[VASP (PBEsol)] HfRu (B₂) (Ru richness: 0.2): mean surface energy ⟨γ⟩ = 2.27 J/m^2, {100} facet fraction = 25.0 %, facet-to-facet variation in work function = 475 meV, averaged surface stress = 2.58 N/m